Crystal  Symmetry  Functional  Remark  Directionally averaged hole effective mass (harmonic mean) [m0]
ordered PbSe0.75Te0.25  P4mm  rev-vdW-DF2  doubtful: the gap is so narrow that the bands may be inverted  0.212